| Compound | System | Theory | Remark | Smallest single-jump activation barrier [eV] | Solution energy at the transition state of the lowest-barrier hop (bulk Sn reference) [eV] |
|---|---|---|---|---|---|
| an extra Sn atom in amorphous Ti47N33O20 | relaxed from the largest voids, mean over sites | PBEsol on r2SCAN geometries | the same calculation in r2SCAN missed its lab check; a learned potential made the glass; some hops end in hardly any well; other atoms move most in some hops; single hops understate the barrier to diffusion | 2.18 | 3.88 |